Computed values

## C6N6O3 (P2_1), +1.5% biaxial strain in the (001) plane
r²SCAN+D3(BJ) results
longest center-to-vertex distance in the O coordination polyhedron: 1.384 Å